First-principles data

Crystal & Symmetry & System & Method & Remark & Result \\
\hline
Mo$_5$Nb$_2$Ta(100) surface & I4/mmm & 6.7 Å film & rMS-RPBEl & - & density of states within about 0.2 eV of the Fermi level 1.085 states/eV per atom \\
Sn$_2$Cu(111) surface & Fm$\bar{3}$m & 7.4 Å film & r²SCAN+SOC & doubtful & density of states within about 0.2 eV of the Fermi level 0.345 states/eV per atom \\
SrZn2GeSi & I4mm & (100) surface, 6.5 Å film & DFT (PBEsol) & doubtful & density of states within about 0.2 eV of the Fermi level 0.460 states/eV per atom \\
Sn$_3$S$_3$Se$_2$Te & Cm & two-dimensional crystal, 2 layers & rVV10 & - & density of states within about 0.2 eV of the Fermi level 0.180 states/eV per atom \\
Mo$_5$WTa$_4$(110) surface & P4/mmm & 6.8 Å film & HSE06 hybrid DFT & doubtful & density of states within about 0.2 eV of the Fermi level 0.834 states/eV per atom \\
Sn$_3$HgSbAs(001) surface & P2$_1$/m & 8.9 Å film & r2SCAN meta-GGA & - & density of states within about 0.2 eV of the Fermi level 0.481 states/eV per atom \\
Nb$_6$CN$_2$ & - & thin (10$\bar{1}$0)-oriented layer, about 9 Å thick (on the ordered crystal's own axes), with W for the outermost Nb & optB88-vdW & - & density of states within about 0.2 eV of the Fermi level 0.631 states/eV per atom \\
YNi2Sb2 & P4/nmm & (100) surface, 4.4 Å film & r²SCAN+rVV10 & - & density of states within about 0.2 eV of the Fermi level 0.573 states/eV per atom \\
Pt2NiAg & R-3m & (11-20) surface, 4.1 Å film & r2SCAN meta-GGA & - & density of states within about 0.2 eV of the Fermi level 0.596 states/eV per atom; spin polarisation near the Fermi level -44.46 %; largest spin moment on one atom 1.111 μB \\
InCo$_2$U$_2$(100) surface & P4/mbm & 11.0 Å film & DFT (PBEsol) & - & density of states within about 0.2 eV of the Fermi level 1.900 states/eV per atom; spin polarisation near the Fermi level 26.81 %; largest spin moment on one atom 1.675 μB \\
Sc4IrNi2 & R-3m & - & DFT (PBEsol) & - & density of states within about 0.2 eV of the Fermi level 0.502 states/eV per atom; shear modulus (Hill average) 49.92 GPa; Young's modulus (Hill average) 128.9 GPa; elastic constant C11 171.8 GPa; elastic constant C12 76.44 GPa; elastic constant C13 71.73 GPa \\
SnGa$_2$Pt$_7$(100) surface & I4/mmm & 8.1 Å film & HSE06 hybrid DFT & - & density of states within about 0.2 eV of the Fermi level 0.300 states/eV per atom \\
ReMoS$_2$Te$_2$(110) surface & Imm2 & 5.0 Å film & DFT (PBEsol) & - & density of states within about 0.2 eV of the Fermi level 0.459 states/eV per atom \\
CuAu$_5$ & - & thin (010)-oriented layer, about 8 Å thick ({11-20} on the underlying hexagonal axes), with Ag for the outermost Au & optPBE-vdW & doubtful & density of states within about 0.2 eV of the Fermi level 0.385 states/eV per atom \\
Mo$_3$Ti & Cmmm & - & DFT-LDA & - & density of states within about 0.2 eV of the Fermi level 0.888 states/eV per atom; mean Fermi velocity 4.371 10⁵ m/s \\
Al$_4$Cr$_3$(100) surface & I4/mmm & 4.5 Å film & DFT (PBEsol) & doubtful & density of states within about 0.2 eV of the Fermi level 0.630 states/eV per atom; spin polarisation near the Fermi level -15.94 %; largest spin moment on one atom 3.450 μB \\
TiZr$_2$HfN$_4$(11$\bar{2}$0) surface & P$\bar{6}$m2 & 6.2 Å film & r2SCAN meta-GGA & - & density of states within about 0.2 eV of the Fermi level 0.476 states/eV per atom \\
Cu$_8$Si(100) surface & I4/mmm & 15.0 Å film & r²SCAN+D3(BJ)-ATM & - & density of states within about 0.2 eV of the Fermi level 0.288 states/eV per atom \\
TiTa$_4$C$_5$ & Immm & - & GAM & - & density of states within about 0.2 eV of the Fermi level 0.298 states/eV per atom \\
InMgCa$_3$(001) surface & Cmcm & 10.9 Å film & DFT-LDA & - & density of states within about 0.2 eV of the Fermi level 0.730 states/eV per atom \\
Pt3Au2 & R-3m & - & DFT (PBEsol) & - & density of states within about 0.2 eV of the Fermi level 0.998 states/eV per atom \\
Sc5ZrSb6 & C2/m & (010) surface, 18.4 Å film & DFT-LDA & - & density of states within about 0.2 eV of the Fermi level 0.359 states/eV per atom \\
nickel monoboride (NiB) & I4$_1$/amd & (110) slab, 6.2 Å film & DFT (PBEsol) & - & density of states within about 0.2 eV of the Fermi level 0.455 states/eV per atom \\
In4GaTe3Se2 & R3m & - & mBEEF & doubtful & density of states within about 0.2 eV of the Fermi level 0.370 states/eV per atom \\
GaPu$_3$(111) surface & Pm$\bar{3}$m & 5.1 Å film & DFT-LDA & not the ground state & density of states within about 0.2 eV of the Fermi level 4.308 states/eV per atom; spin polarisation near the Fermi level 72.67 % \\
ZnAgPtSc(110) surface & F$\bar{4}$3m & 11.3 Å film & r2SCAN meta-GGA & - & density of states within about 0.2 eV of the Fermi level 0.434 states/eV per atom \\
Sn$_4$AuIr & - & thin (101)-oriented layer, about 11 Å thick ({111} on the underlying cubic axes), with Pb for the outermost Sn & rMS-RPBEl & - & density of states within about 0.2 eV of the Fermi level 0.387 states/eV per atom \\
WV$_2$(10$\bar{1}$0) surface & P$\bar{3}$m1 & 11.0 Å film & v2-sregTM & - & density of states within about 0.2 eV of the Fermi level 1.270 states/eV per atom \\
In$_5$Rh$_6$La(010) surface & Cmmm & 20.4 Å film & r2SCAN meta-GGA & - & density of states within about 0.2 eV of the Fermi level 0.464 states/eV per atom \\
Pt$_2$YBaP$_2$(11$\bar{2}$0) surface & P$\bar{3}$m1 & 10.3 Å film & r²SCAN+D3(BJ)-ATM+SOC & - & density of states within about 0.2 eV of the Fermi level 0.485 states/eV per atom \\
InRh$_2$Zr$_2$(100) surface & P4/mbm & 3.7 Å film & r²SCAN+D3(BJ)-ATM+SOC & - & density of states within about 0.2 eV of the Fermi level 0.899 states/eV per atom \\
SnAsSe$_3$ & P6$_3$mc & two-dimensional crystal, 2 layers & rev-vdW-DF2 & - & density of states within about 0.2 eV of the Fermi level 0.535 states/eV per atom \\